{"formula": "NaLaTi2O6", "sg": "P4/mmm", "xc": "r2SCAN+rVV10", "remark": "doubtful: it includes the strain energy of another functional's geometry", "formation enthalpy [eV/atom]": -3.42}
{"formula": "Pb3ZrHf2O9", "sg": "Cmmm", "xc": "GGA-PBEsol", "formation enthalpy [eV/atom]": -2.60}